Calculated properties

A sheet of Ge2SbBiSe5 (two layers, turned 180°, Se over a deeper Se) was studied in HSE, where its calculated minimum direct band gap equals 0.713 eV.

Within SevenNet-l3i5 (machine-learned potential), Zn₄TeSeS₂ [#8] (superlattice period 1 + 1) is found to have an enthalpy of formation of -0.65 eV/atom.

Within GGA-PBE, PdRuNi<sub>2</sub>Ge<sub>2</sub>Si<sub>2</sub> [Pm] (2 + 2 superlattice) is found to have a mean density of states in a window of roughly ±0.4 eV centred on E<sub>F</sub> of 0.298 states/eV per atom.

Within PBE+D3(BJ), an ultrathin sheet of AsSbSe<sub>2</sub>Te (two layers, turned 180°, Se over Te) is found to have a binding energy per unit area between the two layers of 0.413 J/m².